Calculated properties

BaCaGe₂O₆ (space group Fm3̄m), using the BaSrGe₂O₆ cell parameters
functional: HSE12
calculated smallest direct gap: 2.150 eV

B₇NAs₆ (space group R3)
functional: HSE06
calculated smallest direct gap: 3.253 eV

10H-silicon carbide (space group P3m1), pressure: 4 GPa
functional: HSEsol
calculated smallest direct gap: 4.083 eV
measured: SiC (3C, F-43m) at ambient pressure: smallest direct gap 6.0 eV (298 K)

BaAg2S2 (space group I4/mmm)
functional: DSH
calculated smallest direct gap: 2.132 eV

BaBi₂S₄ (space group R3̄m)
functional: B3LYP
calculated smallest direct gap: 2.137 eV

SnTiO₃ (space group P2₁/m)
functional: MVS
calculated smallest direct gap: 2.211 eV

CdZn3S3Se (space group R3m), on the lattice of MgZn3S3Se
functional: HSE06
calculated smallest direct gap: 2.464 eV

Sc3InS6 (space group R3)
functional: r2SCAN
calculated smallest direct gap: 2.174 eV

CsRbO2 (space group Imm2)
functional: HSE06
calculated smallest direct gap: 3.187 eV

cubic aluminium phosphide, -2.4% biaxial strain parallel to (111)
functional: HSE06
calculated smallest direct gap: 4.218 eV
measured: unstrained AlP (zincblende, F-43m): smallest direct gap 3.58 eV (300 K)

chalcopyrite BeSnP₂
functional: sX-LDA
calculated smallest direct gap: 1.389 eV

IrBr3 (space group C2/m)
functional: HSE06
calculated smallest direct gap: 2.838 eV

CuAgGa₂Br₈ (space group C2), pressure: 3 GPa
functional: B3PW91
calculated smallest direct gap: 3.726 eV

Cd₄SbAsI₂ (space group I4̄)
functional: r2SCAN
calculated smallest direct gap: 1.120 eV

zinc thioaluminate (ZnAl₂S₄) (space group P4̄2m), using the ZnAl₂Se₄ cell parameters
functional: HSE06
calculated smallest direct gap: 3.307 eV

SrZn₄S₅ (space group C2/m)
functional: PBEsol
calculated smallest direct gap: 1.179 eV